First-principles data

low-density a-InGaZnO4 model with ρ = 4.75 g·cm⁻³, Zn atom (bonded to 4 O; 3.77 Å from the defect) at an O vacancy holding two H (charge +2; as one H on metal and a hydroxyl; the missing O was bonded to 2 In and 1 Ga; nearest metals Ga at 1.7 Å, In at 2.0 Å, In at 2.4 Å, Ga at 3.3 Å and Zn at 3.8 Å) by DFT-r2SCAN (remark: not checked against measurements; a learned potential made the glass; without the cell's charged background, about 0.2 eV higher per unit of positive charge; with the core hole its sign may differ) => Zn 1s binding energy shift in the initial-state approximation, relative to the Zn mean in the pristine film 0.03 eV, ΔEB(Zn 1s, initial state) with respect to the same site in the defect-free cell 0.36 eV